Computed values

NaCl-type LaTe by PET-OMAD-S (machine-learned potential) => formation energy per atom -1.42 eV/atom; vs experiment: formation enthalpy -279.2 kJ/mol (298 K, Knudsen effusion mass spectrometry)
In3O4 (Fd-3m) by GGA-PBEsol (remark: doubtful: it includes the strain energy of another functional's geometry) => formation energy per atom -1.51 eV/atom
LiAlCo4Se8 (F-43m) by PET-OMat-S (machine-learned potential) => formation energy per atom -0.47 eV/atom
CrP (Fm-3m) by GGA-PBE => formation energy per atom -0.19 eV/atom; vs experiment: CrP (Pnma): formation enthalpy -106.7 kJ/mol (298 K, relative to red phosphorus)